DFT-PBE predicts that Al3RhRu5Ti3 in P4mm, tetragonal has an average volume per atom of 14 Å3/atom.
rev-vdW-DF2 gives MoSnTe4 in P-3m1, trigonal an average volume per atom of 28 Å3/atom.